formula & space group & case & theory & calculated VBM–CBM gap [eV] \\
\hline
ordered In0.75Ga0.25P0.5Sb0.5 & C2, no. 5 & +3% biaxial strain parallel to (100) & r²SCAN & 0.2 \\